1. orthorhombic VNiP [Pnma, No. 62], (110)-oriented surface, top layer P, then Ni: r2SCAN meta-GGA μ_loc (topmost V atoms) 1.94 μ_B
2. monoclinic Sr6Cr2RuO12 [C2/m, No. 12], (100)-oriented surface, top layer half a layer of O, then SrO: r2SCAN meta-GGA μ_loc (topmost Cr atoms) 1.35 μ_B, μ_loc (topmost Ru atoms) 1.25 μ_B
3. tetragonal Ba3CrO5 [I4/mcm, No. 140], (112)-oriented surface, top layer half a layer of Ba, then O: r²SCAN+U μ_loc (topmost Cr atoms) 1.46 μ_B
4. orthorhombic MoRuP [Pnma, No. 62], (100)-oriented surface, top layer P, then Ru: r2SCAN meta-GGA μ_loc (topmost Mo atoms) 0.00 μ_B
5. GdZnAsO [P4/nmm], (102) surface, ending in ZnO over As: r2SCAN meta-GGA μ_loc (topmost Gd atoms) 6.83 μ_B
6. Pd [Fm-3m], (100) surface, ending in Pd over Pd: r2SCAN meta-GGA μ_loc (topmost Pd atoms) 0.32 μ_B
7. BaYCo2O5 [Pmma], (012) surface, ending in half a plane of O over 2 O, 2 O, Co, Ba2Y2Co2, Co, 2 O, 2 O, 2 O and 2 O: r2SCAN meta-GGA μ_loc (topmost Co atoms) 2.21 μ_B
8. MnSiN2 [Pna21], (010) surface, ending in N over MnSi: r2SCAN meta-GGA μ_loc (topmost Mn atoms) 3.81 μ_B
9. tetragonal ordered Hf0.8Ti0.2N [I4/m, No. 87], (310)-oriented surface, top layer Hf4TiN5, then Hf4TiN5: r2SCAN meta-GGA μ_loc (topmost Ti atoms) 0.00 μ_B
10. double perovskite Sr2CoOsO6 [I4/m, No. 87], (101)-oriented surface, top layer half a layer of Co, then O: r2SCAN meta-GGA μ_loc (topmost Co atoms) 2.29 μ_B, μ_loc (topmost Os atoms) 0.75 μ_B
11. orthorhombic GdAu [Cmcm, No. 63], (110)-oriented surface, top layer Au, then Gd: r2SCAN meta-GGA μ_loc (topmost Gd atoms) 7.18 μ_B
12. orthorhombic PuPd [Pnma, No. 62], (100)-oriented surface, top layer Pd, then Pu: r2SCAN meta-GGA μ_loc (topmost Pu atoms) 5.11 μ_B